DFT results

monoclinic LiAsSe2 in C2/m by r²SCAN => ΔH_f -0.6 eV/atom
Ca2Ti3O8 in C2/m by r²SCAN (remark: doubtful: it includes the strain energy of another functional's geometry) => ΔH_f -3.4 eV/atom
H16AsP3F4 in Cm by r²SCAN+D3(BJ)-ATM (remark: doubtful: it includes the strain energy of another functional's geometry) => ΔH_f -0.5 eV/atom
Sb4Se3Te3, two-dimensional crystal by PBE (remark: doubtful: it includes the strain energy of another functional's geometry) => ΔH_f -0.1 eV/atom
monoclinic BiSbSeTe2 in C2/m, two-dimensional crystal, 1 layer by PET-MAD-S 1.6+D3(BJ) (machine-learned potential) => ΔH_f -0.2 eV/atom
Ba3W2O9 in R-3c by r²SCAN (remark: doubtful: it includes the strain energy of another functional's geometry) => ΔH_f -2.9 eV/atom
SiGe2N4 in P21/m by WC (remark: doubtful: it includes the strain energy of another functional's geometry) => ΔH_f -0.6 eV/atom
tetragonal YTeF in P4/nmm by PBEsol => ΔH_f -2.6 eV/atom
monoclinic indium gallium selenide (In3GaSe4) in Pm by optB88-vdW => ΔH_f -0.6 eV/atom
tetragonal Mn4Fe8CoNi3 intermetallic in I4mm by PBEsol => ΔH_f 0.1 eV/atom
Cd2SeS in Cm by LDA (remark: doubtful: it includes the strain energy of another functional's geometry) => ΔH_f -0.6 eV/atom
orthorhombic palladium monosilicide by PBE => ΔH_f -0.5 eV/atom; vs experiment: formation enthalpy = -57.7 kJ/mol (298 K)